- Ti2GeO6 [No. 21]: GGA-PBE lowest optical phonon frequency at Γ (imaginary shown as negative) -33.94 cm-1
- quartz-type AlAsO4: SevenNet-l3i5 (machine-learned potential) lowest optical phonon frequency at Γ (imaginary shown as negative) 44.84 cm-1
- ordered AlSe0.5S0.5 [No. 187]: PBE+D3(BJ) lowest optical phonon frequency at Γ (imaginary shown as negative) 24.59 cm-1
- KPb2 [No. 227]: GGA-PBE lowest optical phonon frequency at Γ (imaginary shown as negative) 27.68 cm-1